First-principles data

Compound	Symmetry	Method	Result
IrPdZn5	#123	r²SCAN	formation enthalpy -0.3 eV atom⁻¹
MgHg4S5	#156	r2SCAN+rVV10	conduction-band effective mass 0.07 m₀
BaCeMnN4	#11	r²SCAN	atomic volume 16 Å³ per atom
TaON	I41md	r²SCAN	B0 221 GPa
Ca3Cu3Ga	#12	r²SCAN	formation enthalpy -0.2 eV atom⁻¹
Ti	#69	r²SCAN	density of states at the Fermi level 1.12 per eV per atom
MnFe3Rh12	P4/mmm	r²SCAN	B0 236 GPa
C8H9F8N4NiP	#129	r2SCAN+rVV10	per-atom electron population of the occupied Ni(3d) states 8.2; DOS-weighted average of E − E_VBM over occupied Ni 3d states -1.90 eV; per-atom electron population of the occupied C(2p) states 2.4; DOS-weighted average of E − E_VBM over occupied C 2p states -5.51 eV; per-atom electron population of the occupied P(3p) states 0.8; DOS-weighted average of E − E_VBM over occupied P 3p states -8.16 eV
Ba14SrPt	Amm2	r²SCAN	shortest Ba–Pt bond length 3.30 Å; NN Ba–Ba separation 3.94 Å; shortest Ba–Sr bond length 4.19 Å
Ba2TaO3N	#71	r²SCAN	E_hull 42 meV atom⁻¹; cohesive energy 6.33 eV atom⁻¹; ρ 7.57 g/cm^3; formation energy with SOC -2.706 eV atom⁻¹
YPd4Pt	C2/m	r²SCAN	formation enthalpy -0.6 eV atom⁻¹
Cd2FeGeO4	#1	r2SCAN+U	atomic volume 14 Å³ per atom